Computed values

According to r²SCAN, intermetallic Sr₂PdPt₂ (C2/c, #15) has a mean Bader basin volume (Sr) of 18.5 Å³, a mean Bader basin volume (Pd) of 24.9 Å³ and a mean Bader basin volume (Pt) of 26.9 Å³.

According to r2SCAN+rVV10, Ca1 Po4 Sc2 (P2/m, #10) has a mean electron effective mass of 0.47 m_e.